First-principles data

intermediate in the aqueous cleavage of the Si-O bond of Si(CH2NH2)(OH)2-OSiH3 (a cluster model of a low-k film or a silane's monolayer) by HF, 3 further explicit waters, etchant at 1 mol/L, associative path; at this point: adduct / B3LYP-D4/C-PCM / Si-O distance (bond to the leaving group) 1.782 Å / Si-F distance (new bond) 1.743 Å / angle between the new bond and the bond to the leaving group 179 degrees
the second intermediate in the aqueous cleavage of the Si-O bond of SiF3-OSi(OH)3 (a cluster model of SiO2) by water, 3 further explicit waters, in pure water, associative path; at this point: adduct / B3LYP-D4/C-PCM / Si-O distance (bond to the leaving group) 1.651 Å
the second transition state in the aqueous cleavage of the Si-O bond of Si(OH)3-OZr(OH)3 (a cluster model of a silicate of Zr) by OH⁻, 3 further explicit waters, etchant at 1 mol/L, associative path; at this point: H transfer / B3LYP-D4/C-PCM / Si-O distance (bond to the leaving group) 1.721 Å / magnitude of the imaginary frequency 376 cm-1
the first transition state in the aqueous cleavage of the Si-O bond of Si(OH)3-OZr(OH)3 (a cluster model of a silicate of Zr) by acid hydrolysis with H3O⁺, 3 further explicit waters, etchant at 1 mol/L, associative path; at this point: Si-O forms / B3LYP-D4/C-PCM / Si-O distance (bond to the leaving group) 1.696 Å / magnitude of the imaginary frequency 100 cm-1 / Si-O distance (forming bond) 2.149 Å / angle between the forming bond and the bond to the leaving group 82 degrees
first transition state in the aqueous cleavage of the Si-O bond of Si(OCH3)2(CH=CH2)-OCH3 by OH⁻, 3 further explicit waters, etchant at 1 mol/L, associative path; at this point: Si-O forms / B3LYP-D4/C-PCM / Si-O distance (bond to the leaving group) 1.660 Å / magnitude of the imaginary frequency 128 cm-1 / Si-O distance (forming bond) 2.510 Å / angle between the forming bond and the bond to the leaving group 76 degrees
second intermediate in the aqueous cleavage of the Si-O bond of Si(CH3)(OH)2-OSiH3 (a cluster model of a low-k organosilicate) by two HF, 3 further explicit waters, etchant at 1 mol/L, its parts already together, associative path; at this point: adduct / B3LYP-D4/C-PCM / Si-O distance (bond to the leaving group) 2.023 Å / Si-F distance (new bond) 1.696 Å / angle between the new bond and the bond to the leaving group 173 degrees
the second transition state in the aqueous cleavage of the Si-O bond of Si(CH3)3-OSi(OH)3 (a cluster model of a silylated oxide or low-k film) by OH⁻ with N(CH3)4⁺, 3 further explicit waters, etchant at 1 mol/L, its parts already together, associative path; at this point: Si-O breaks / B3LYP-D4/C-PCM / Si-O distance (bond to the leaving group) 2.383 Å / magnitude of the imaginary frequency 98 cm-1
transition state in the aqueous cleavage of the Si-O bond of Si(OSiH3)2(CH3)-OSiH3 (a cluster model of a low-k organosilicate) by two HF, 3 further explicit waters, etchant at 1 mol/L, its parts already together, direct path with no adduct; at this point: Si-F forms, Si-O breaks and 5 H transfers / B3LYP-D4/C-PCM / Si-O distance (bond to the leaving group) 1.802 Å / magnitude of the imaginary frequency 317 cm-1 / Si-F distance (forming bond) 1.839 Å / angle between the forming bond and the bond to the leaving group 176 degrees
third transition state in the aqueous cleavage of the Si-O bond of Si(OH)-O at a corner of the prism Si6O9, on the edge between its two triangles, whose other corners bear H (a cluster model of SiO2) by water, 3 further explicit waters, in pure water, associative path; at this point: Si-O breaks and 2 H transfers / B3LYP-D4/C-PCM / Si-O distance (bond to the leaving group) 2.101 Å / magnitude of the imaginary frequency 386 cm-1
reaction of SiCl4 with H2O to form SiCl3OH and HCl in the gas phase / ωB97X-D3(BJ) / Si-O distance (new bond in the first product) 1.62 Å / Si-O Mayer bond order (new bond in the first product) 1.32 / Hirshfeld charge on the Si in the first product 0.40 e / H-Cl distance (new bond in the second product) 1.28 Å / H-Cl Mayer bond order (new bond in the second product) 0.99
intermediate in the aqueous cleavage of the Si-O bond of Si(OSiH3)2(SiH3)-OSiH3 (a cluster model of silicon's native oxide) by acid hydrolysis with H3O⁺, 3 further explicit waters, etchant at 1 mol/L, associative path; at this point: adduct / B3LYP-D4/C-PCM / Si-O distance (bond to the leaving group) 1.903 Å
first transition state in the aqueous cleavage of the Si-O bond of Si(OH)3-OSiH3 (a cluster model of SiO2) by water (helped by F⁻), 3 further explicit waters, etchant at 1 mol/L, associative path; at this point: Si-O forms and H transfer / B3LYP-D4/C-PCM / Si-O distance (bond to the leaving group) 1.680 Å / magnitude of the imaginary frequency 144 cm-1 / Si-O distance (forming bond) 2.271 Å / angle between the forming bond and the bond to the leaving group 180 degrees
the second transition state in the aqueous cleavage of the Si-O bond of Si(OSiH3)3-OH (a cluster model of SiO2) by H2PO4⁻, 3 further explicit waters, etchant at 1 mol/L, associative path; at this point: Si-O breaks and H transfer / B3LYP-D4/C-PCM / Si-O distance (bond to the leaving group) 1.857 Å / magnitude of the imaginary frequency 668 cm-1
second intermediate in the aqueous cleavage of the Si-O bond of Si(OH)2F-OSiH3 (a cluster model of SiO2) by water (helped by HF), 3 further explicit waters, etchant at 1 mol/L, associative path; at this point: adduct / B3LYP-D4/C-PCM / Si-O distance (bond to the leaving group) 1.861 Å
the second intermediate in the aqueous cleavage of the Si-O bond of Si(OSiH3)3-OH (a cluster model of SiO2) by NH2OH (by its O), 3 further explicit waters, etchant at 1 mol/L, associative path; at this point: adduct / B3LYP-D4/C-PCM / Si-O distance (bond to the leaving group) 1.888 Å
second transition state in the aqueous cleavage of the Si-O bond of Si(OH)3-OSiH3 (a cluster model of SiO2) by HF2⁻ with NH4⁺, 3 further explicit waters, etchant at 1 mol/L, its parts already together, associative path; at this point: H transfer / B3LYP-D4/C-PCM / Si-O distance (bond to the leaving group) 1.865 Å / magnitude of the imaginary frequency 72 cm-1
first intermediate in the aqueous cleavage of the Si-O bond of Si(OH)3-OSi(OH)3 (a cluster model of SiO2) by HF with H3PO4, 3 further explicit waters, etchant at 1 mol/L, its parts already together, associative path; at this point: adduct / B3LYP-D4/C-PCM / Si-O distance (bond to the leaving group) 1.662 Å / Si-F distance (new bond) 1.754 Å / angle between the new bond and the bond to the leaving group 91 degrees
third transition state for Si–O bond cleavage in Si(OH)2F-OSi(OH)3 (SiO2 cluster model) by H2SO4 in water, 3 further explicit waters, etchant at 1 mol/L, its parts already together, associative path; at this point: Si-O breaks / B3LYP-D4/C-PCM / Si-O distance (bond to the leaving group) 2.284 Å / magnitude of the imaginary frequency 134 cm-1
first intermediate in the aqueous cleavage of the Si-O bond of Si(OSiH3)2F-OSiH3 (a cluster model of SiO2) by water (helped by NH3), 3 further explicit waters, etchant at 1 mol/L, associative path; at this point: adduct / B3LYP-D4/C-PCM / Si-O distance (bond to the leaving group) 1.765 Å
second transition state in the aqueous cleavage of the Si-O bond of SiF3-OSiH3 (a cluster model of SiO2) by HF with HCl, 3 further explicit waters, etchant at 1 mol/L, its parts already together, associative path; at this point: H transfer / B3LYP-D4/C-PCM / Si-O distance (bond to the leaving group) 1.711 Å / magnitude of the imaginary frequency 606 cm-1
second intermediate in the aqueous cleavage of the Si-O bond of Si(OH)2F-OSiH3 (a cluster model of SiO2) by two HF, 3 further explicit waters, etchant at 1 mol/L, its parts already together, associative path; at this point: adduct / B3LYP-D4/C-PCM / Si-O distance (bond to the leaving group) 1.655 Å
fifth intermediate in the aqueous cleavage of the Si-O bond of Si(NH2)2(OH)-OSiH3 (a cluster model of silicon oxynitride) by acid hydrolysis with H3O⁺, 3 further explicit waters, etchant at 1 mol/L, associative path; at this point: adduct / B3LYP-D4/C-PCM / Si-O distance (bond to the leaving group) 1.911 Å
second transition state in the aqueous cleavage of the Si-O bond of Si(OSiH3)(OH)2-OSiH3 (a cluster model of SiO2) by two HF, 3 further explicit waters, etchant at 1 mol/L, its parts already together, associative path; at this point: H transfer / B3LYP-D4/C-PCM / Si-O distance (bond to the leaving group) 1.833 Å / magnitude of the imaginary frequency 348 cm-1
second transition state in the aqueous cleavage of the Si-O bond of Si(CH3)3-OSiH3 (a cluster model of a low-k organosilicate) by HO2⁻ (keeping its O-O bond), 3 further explicit waters, etchant at 1 mol/L, associative path; at this point: Si-O breaks / B3LYP-D4/C-PCM / Si-O distance (bond to the leaving group) 2.272 Å / magnitude of the imaginary frequency 89 cm-1
gas-phase reaction Si(CH3)2(N(CH3)2)2 + Si(OH)(CH3)(OSiH3)2 → Si(CH3)(OSiH3)2(OSi(CH3)2(N(CH3)2)) + HN(CH3)2, second reactant: a molecular model of a silanol beside a methyl; surface modeled: a low-k organosilicate / ωB97X-D3(BJ) / Si-O distance (new bond in the first product) 1.65 Å / Si-O Mayer bond order (new bond in the first product) 1.10 / Hirshfeld charge on the Si at the reaction site in the first product 0.47 e / H-N distance (new bond in the second product) 1.01 Å / H-N Mayer bond order (new bond in the second product) 0.98
fourth transition state in the aqueous cleavage of the Si-O bond of Si(OH)F2-OSiH3 (a cluster model of SiO2) by HF2⁻, 3 further explicit waters, etchant at 1 mol/L, associative path; at this point: Si-O breaks / B3LYP-D4/C-PCM / Si-O distance (bond to the leaving group) 2.781 Å / magnitude of the imaginary frequency 66 cm-1
second transition state in the aqueous cleavage of the Si-O bond of Si(OH)3-OGe(OH)3 (a cluster model of SiGe's oxide) by H3PO4, 3 further explicit waters, etchant at 1 mol/L, associative path; at this point: Si-O breaks and H transfer / B3LYP-D4/C-PCM / Si-O distance (bond to the leaving group) 1.920 Å / magnitude of the imaginary frequency 629 cm-1
first transition state in the aqueous cleavage of the Si-O bond of Si(OSiH3)2(CH3)-OSiH3 (a cluster model of a low-k organosilicate) by water (helped by NH3), 3 further explicit waters, etchant at 1 mol/L, associative path; at this point: Si-O forms and H transfer / B3LYP-D4/C-PCM / Si-O distance (bond to the leaving group) 1.682 Å / magnitude of the imaginary frequency 788 cm-1 / Si-O distance (forming bond) 1.902 Å / angle between the forming bond and the bond to the leaving group 87 degrees
the third intermediate in the aqueous cleavage of the Si-O bond of Si(NHSiH3)2(OH)-OSiH3 (a cluster model of silicon oxynitride) by HF with H3O⁺, 3 further explicit waters, etchant at 1 mol/L, its parts already together, associative path; at this point: adduct / B3LYP-D4/C-PCM / Si-O distance (bond to the leaving group) 1.710 Å / Si-F distance (new bond) 1.701 Å / angle between the new bond and the bond to the leaving group 94 degrees
first transition state in the aqueous cleavage of the Si-O bond of SiH(OH)2-OSiH3 (a cluster model of hydrogen silsesquioxane) by HF2⁻, 3 further explicit waters, etchant at 1 mol/L, associative path; at this point: Si-F forms / B3LYP-D4/C-PCM / Si-O distance (bond to the leaving group) 1.693 Å / magnitude of the imaginary frequency 97 cm-1 / Si-F distance (forming bond) 2.131 Å / angle between the forming bond and the bond to the leaving group 176 degrees
reactant complex of the gas-phase reaction Al(CH3CH(CH3)O)(CH3)2 + cyclo[NHSiH2NHSiH2] → Al(NHSiH2NHSiH2OCH(CH3)2)(CH3)2, singlet; second reactant: a molecular model of a silazane ring of two Si; surface modeled: silicon nitride / ωB97X-D3(BJ) / Si-O distance (bond that the reaction forms) 3.01 Å / Si-O Mayer bond order (bond that the reaction forms) 0.04
first intermediate in the aqueous cleavage of the Si-O bond of Si(OH)F2-OSiH3 (a cluster model of SiO2) by water (helped by NH4⁺), 3 further explicit waters, etchant at 1 mol/L, associative path; at this point: adduct / B3LYP-D4/C-PCM / Si-O distance (bond to the leaving group) 1.645 Å